DFT results

B-Ta2O5, Si replacing Ta | HSE06 | trap level Et − Ev (3+/-): 1.60 eV | trap depth Ec − Et (3+/-): 3.10 eV
(100)-oriented orthorhombic BaSi2O5 surface [Pnma], top layer Ba, then 2 O, from the bulk band edges | r2SCAN | E_vac − E_VBM: 5.22 eV
Ba2SeS [R-3m], Se vacancy | r2SCAN+rVV10 with HSE06 band edges (remark: further charges may be stable) | full width at half maximum of the emission band at room temperature for hole capture at charge +1: 0.43 eV
(111)-oriented full-Heusler Fe2TiSi surface, top layer Fe, then Si, from the bulk band edges | HSE06 | CBM depth below vacuum: 2.20 eV
(20-1)-oriented monoclinic Ta3As surface [C2/c], top layer Ta, then As | r2SCAN | directionally averaged tensile surface stress: 3.5 N/m
V3AsTe3 [P63/m], (21-31) surface, ending in V over Te | r2SCAN | outward relaxation of surface V atoms relative to the slab center: -1.88 Å
cubic Zn3BeSe4 [P-43m], Li replacing Be, in the growth that favours it most | r2SCAN with HSE06 band edges (remark: further charges may be stable) | formation energy (EF = Eg/2): -0.34 eV
Nb3Si1.5B0.5 [P4/mbm], random solid solution | r2SCAN | ΔE_mix: 33.6 meV/atom | enthalpic interaction parameter: 0.449 eV per shared site | calculated density: 7.17 g/cc | volume in excess of the Vegard's law prediction: 0.5 %
(0001)-oriented hexagonal LaSeF surface [P63/mmc], top layer half a plane of LaF, then Se | r2SCAN | E_surf: 0.80 J/m^2
beta-TaON [P21/c], interstitial Ta | r2SCAN with HSE06 band edges (remark: further charges may be stable) | 0–0 transition energy for hole capture starting from charge state +3: 1.56 eV | Franck–Condon shift for hole capture at charge +3: 0.44 eV | average vibrational quantum for hole capture by a center of charge +3: 67 meV | S (Huang–Rhys, lower bound) for h⁺ capture at q = +3: 6.5 | classical barrier ΔEb for non-radiative hole capture in the +3 charge state: 0.72 eV | peak emission energy Eem for hole capture at charge +3 (if radiative): 1.12 eV
hexagonal SrSnSi3O9 [P-6c2], O vacancy defect, site 6k at 0.42 0.29 0.25, in the growth that favours it most | r2SCAN with HSE06 band edges (remark: further charges may be stable) | formation energy E_f of the defect with charge +2 for a Fermi level at the top of the valence band: -2.23 eV | formation energy E_f of the defect with charge +1 for a Fermi level at the top of the valence band: 0.66 eV | formation energy E_f of the defect with charge 0 for a Fermi level at the top of the valence band: 2.84 eV
YRu2Si2 [I4/mmm], (103) surface, ending in Ru over Si | r2SCAN | outward relaxation of surface Ru atoms relative to the slab center: -0.09 Å
Lu2CoAl3 [P63/mmc], (0001) surface, ending in Lu over Co | r2SCAN | vacuum work function: 3.46 eV
Ti2GaC MAX phase [P63/mmc], dilute solid solution of copper | r2SCAN (remark: it replaces Ga; with a chemical potential of -0.89 eV for the replaced atom) | solution energy relative to the elemental solute: 0.86 eV
monoclinic SrSb2F10 [Cc] | r2SCAN+rVV10 | shortest Sb–F distance: 1.87 Å | shortest Sr–F distance: 2.37 Å
monoclinic BiGaTe [Cm], Bi vacancy defect, site 2a at 0 0 0 | DD-RSH-CAM | trap level Et − Ev (+/0): 0.23 eV | trap depth Ec − Et (+/0): 1.37 eV | trap level Et − Ev (0/-): 1.01 eV | trap depth Ec − Et (0/-): 0.59 eV
CdIn4As4Se [R3m], Cr on In's site, site 3a at 0 0 0.4 | r2SCAN+rVV10 with HSE06 band edges | 0–0 transition energy for hole capture starting from charge state 0: 0.23 eV | Franck–Condon shift for hole capture at charge 0: 0.17 eV | average vibrational quantum for hole capture by a center of charge 0: 19 meV | S (Huang–Rhys, lower bound) for h⁺ capture at q = 0: 9.1 | classical barrier ΔEb for non-radiative hole capture in the 0 charge state: 0.00 eV
wolframite-type MgMoO4, Mg self-interstitial | r2SCAN with HSE06 band edges (remark: further charges may be stable) | number of unpaired spins in charge state +2: 0.00 | number of unpaired spins in charge state +1: 1
C12H8Ca2O6 [P21/c], (001) surface, ending in H2O (out of C2H2O) over CaC2H, C, 2 C (out of C2H2O) and CO2, from the bulk band edges | r2SCAN+rVV10 | E_vac − E_VBM: 5.81 eV
(10-11)-oriented hexagonal Ho(OH)3 surface, top layer half a plane of H, then O, half a plane of H and O, from the bulk band edges | r2SCAN (remark: 4f levels left out) | CBM depth below vacuum: 0.91 eV
(001)-oriented orthorhombic Gd3Ir surface [Pnma], top layer 2 Gd, then Gd | r2SCAN | directionally averaged tensile surface stress: 1.3 N/m
(112)-oriented tetragonal FeB surface [I41/amd], top layer B, then Fe | r2SCAN | site-projected magnetic moment of the outermost Fe atoms: 2.34 μ_B
(111)-oriented L12 TiZn3 surface [Pm-3m], top layer TiZn3, then TiZn3 | r2SCAN | site-projected magnetic moment of the outermost Ti atoms: 1.33 μ_B
Ca2TiO4 [Pnma], self-trapped electron | r2SCAN | self-trapping energy: 0.63 eV | trap level below the conduction band edge: 1.85 eV | lattice deformation energy: 1.22 eV | hopping barrier: 0.39 eV